Task: estimate the DFT-r2SCAN result for Ni2CuIn in Fm-3m.
Answer: density of states within about 0.2 eV of the Fermi energy 0.586 states/eV per atom, average band velocity magnitude at E_F 5.114 10⁵ m/s, polarization-averaged intraband plasma energy 6.161 eV, directionally averaged resistivity–mean free path product 7.600 10⁻¹⁶ Ω m² and total energy with respect to the I4/mmm structure 21.00 meV per atom

Task: estimate the DFT-HSE06 result for Ag2HgGeS3Se in Cm.
Answer: lowest zone-center optical phonon frequency (negative if imaginary) 26.75 cm⁻¹

Task: estimate the DFT-r2SCAN result for Zr2Zn2GaAl in P-6m2.
Answer: product of resistivity and electron mean free path along the c direction 10.33 10⁻¹⁶ Ω m²

Q: What does DFT (LDA) give for Mn6Al2GaSi3 in Immm?
A: The computed energy band gap is 0.0 eV.

Task: estimate the DFT-r2SCAN result for AlB2-type ZrB2 in P6/mmm.
Answer: lowest zone-center optical phonon frequency (negative if imaginary) 453.8 cm⁻¹

Task: estimate the AM05 result for MgCd3SeTe3 in Cm.
Answer: heat of formation -0.5 eV atom⁻¹

Task: estimate the optB86b-vdW result for K4SiGeP4 in I222.
Answer: computed energy band gap 1.0 eV

Task: estimate the DFT-PBEsol result for La4PAsSb2 in P2/m.
Answer: lowest zone-center optical phonon frequency (negative if imaginary) 68.08 cm⁻¹

Q: What does PET-OMAD-S (machine-learned potential) give for MgNbPd6 in P4/mmm?
A: The C44 is 97.66 GPa, the Voigt-Reuss-Hill Poisson ratio ν_VRH is 0.296, the longitudinal wave speed c_L in a polycrystal is 5.092 km s⁻¹, the polycrystalline transverse sound velocity is 2.739 km s⁻¹ and the Debye temperature from elastic wave velocities is 369.7 K.

Task: estimate the DFT-PBEsol result for orthorhombic nickel monogermanide in Pnma (-3% biaxial strain in the (001) plane).
Answer: density of states within about 0.2 eV of the Fermi energy 0.351 states/eV per atom and direction-averaged in-plane stress σ_ip (positive for tension) -7.244 GPa

Q: What does PET-MAD-S 1.6 (machine-learned potential) give for Li3Ag2HgAt6 in P31m?
A: The G_H is 1.61 GPa, the modulus of elasticity (Hill average) is 4.69 GPa, the C11 is 20.07 GPa, the C12 is 18.41 GPa, the C13 is 15.85 GPa and the C33 is 22.41 GPa.

Q: What does DFT-HSE06 give for MgAlSiN3 in P2_1?
A: The cell volume per atom is 10 Å3/atom.

Task: estimate the DFT-r2SCAN result for WC-type niobium(III) nitride (-3% uniaxial strain along [11-20], other dimensions held).
Answer: nearest-neighbor distance averaged over all atoms 2.204 Å, distance from niobium to the closest atom in its first coordination shell 2.204 Å and longest center-to-vertex distance in the Nb coordination polyhedron 2.226 Å

Task: estimate the DFT-HSE06 result for ScY3Ga2N6 in P3m1 (remark: without LO-TO splitting).
Answer: highest phonon wavenumber at q = 0 (without LO–TO splitting) 702 cm⁻¹

Q: What does DFT-PBEsol give for CsRbLi2Se2 in P4mm?
A: The C13 is 13.95 GPa, the C33 is 28.35 GPa, the C44 is 9.72 GPa, the Voigt-Reuss-Hill Poisson ratio ν_VRH is 0.248, the longitudinal wave speed c_L in a polycrystal is 3.080 km s⁻¹ and the polycrystalline transverse sound velocity is 1.784 km s⁻¹.

Task: estimate the rev-vdW-DF2 result for CaCu2S2 in P-3m1.
Answer: computed energy band gap 1.0 eV

Task: estimate the DFT-PBEsol result for Hf2ZrAlC4 in Pmmm.
Answer: Debye temperature from elastic wave velocities 549.7 K

Task: estimate the DFT-r2SCAN result for ZrS2 (zirconium disulphide) in Fd-3m.
Answer: heat of formation -1.8 eV atom⁻¹
Experiment gives ZrS2 (hexagonal, P-3m1) a formation enthalpy of -577.4 kJ/mol (298 K).

Q: What does PBE0 give for CsAg2CeCl6 in R3?
A: The cell volume per atom is 30 Å3/atom.

Task: estimate the vdW-DF-cx result for Nb2NiAl3 in P6_3/mmc.
Answer: density of states within about 0.4 eV of the Fermi energy 0.495 states/eV per atom

Task: estimate the HISS result for Ru7Co in Fm-3m.
Answer: computed energy band gap 0.0 eV

Task: estimate the DFT-HSE06 result for NiPd2In3 in P-3m1.
Answer: lowest zone-center optical phonon frequency (negative if imaginary) 60.73 cm⁻¹

Q: What does r2SCAN+rVV10 give for SrNiTeO6 in P312?
A: The electron effective mass m* is 2.25 m₀.

Task: estimate the r2SCAN+rVV10 result for 2H-tungsten(IV) sulfide (+2.25% uniaxial strain along [11-20], other dimensions held).
Answer: E(ε) − E(0) 6.844 meV per atom and σ_uniaxial (tensile > 0) 5.329 GPa